First-principles data

Task: estimate the HSE06 result for IrSeTe [Pnma].
Answer: calculated E$_{g}$ 0.85 eV

Q: What does PBEsol give for V2B2C [R-3m]?
A: The volume per atom is 8.1 Å3/atom.